Simulation summary

| compound | space group | case | theory | remark | E_surf [J m⁻²] |
|---|---|---|---|---|---|
| Sn₄Tl₃CsS₆ | P2₁, No. 4 | (110) slab | r²SCAN+rVV10 | - | 0.3 |
| Mo2CrB6P12 | P-62m | (11-20) surface, no spin | r2SCAN | may be polar | 1.8 |
| Ga₂ZnIr₂RuGe₂ | Pnna, No. 52 | (112) slab | r2SCAN | - | 1.7 |
| InGa2AlSb4 | P-42m | (102) surface | r²SCAN+rVV10 | - | 0.8 |
| ZnCo₇B₄ | Amm2, No. 38 | (211) slab | r2SCAN | - | 2.5 |
| Al5Pb2Te2 | P4/m | (001) surface | r²SCAN+rVV10 | - | 0.3 |
| W₄Sc₃CoY₄O₂₄ | Cc, No. 9 | (201) slab, spin polarization neglected | r²SCAN+rVV10 | - | 1.7 |
| Au₃GdO₆ | R-3, No. 148 | (13-41) slab | r2SCAN | may be polar | 1.1 |
| Pd₃Ca₂Li | R-3m, No. 166 | (01-12) slab | r2SCAN | - | 0.9 |
| PdCdAs | F-43m | (311) surface | r2SCAN | perhaps lowered by a distortion | 0.7 |
| TlGeO3 | Pm-3m | (210) surface | r²SCAN+rVV10 | perhaps lowered by a distortion | 0.7 |
| δ-WN | - | (10-10) slab | r2SCAN | - | 1.5 |